Simulation summary

Ti2Bi (I4/mmm) | HSE06 | mean density of states in a window of roughly ±0.2 eV centred on EF 0.702 states/eV per atom
Hg3ZnS4 (P6_3mc) | Stillinger-Weber (force field) | C44 18.85 GPa | max. Γ phonon freq. (computed cell) 416.0 1/cm | ΔH_mix relative to ZnS (P63mc) and HgS (P63mc) 8.51 meV/atom | Poisson's ratio (Voigt–Reuss–Hill average) 0.355 | longitudinal sound velocity vl (polycrystalline) 3.735 km/s | isotropic aggregate VS 1.772 km/s
Pt2S2SeTe (Cm), neutral Se-on-Te antisite (site 2 of 2), 36-atom cell | HSE06 (remark: doubtful: the average over energy may be far from the value at the Fermi level itself, and can even change the other way) | mean density of states in a window of roughly ±0.4 eV centred on EF 0.074 states/eV per atom
In4Ni4CaNa (P-1) | GAM | mean density of states in a window of roughly ±0.4 eV centred on EF 0.670 states/eV per atom
AlScBa3O6 (Cmcm) | SevenNet-0 (machine-learned potential) | enthalpy of formation -2.96 eV/atom
Mo2ZrO8 (C2/m), Ta_{Mo}, site fraction 1/8 | HLE16 | total spin magnetic moment of the cell 0.999 μ_B | largest local spin magnetic moment μ_spin 0.845 μ_B
BaInCrF6 (P3m1), Zn substituting for In, 1 in 6 | PBEsol | total spin magnetic moment of the cell 19 μ_B | largest local spin magnetic moment μ_spin 2.488 μ_B
Mo6PtGa (Pm-3), neutral Ga vacancy, 32-atom cell | r2SCAN | mean density of states in a window of roughly ±0.4 eV centred on EF 0.771 states/eV per atom
InB4N4P (R3m), neutral P vacancy, 40-atom cell, from the pure elements | PBEsol | formation enthalpy 2.26 eV
Bi2Hg (P-3m1) | r2SCAN+D3(BJ)+SOC | V/N 32.0 Å³ per atom
CaMgP2Se6 (R3), sheet, 2 layers | rVV10 | EA 4.29 eV
Sn2RbKS2O (C2/m) | SCAN | effective mass of electrons 0.26 m_e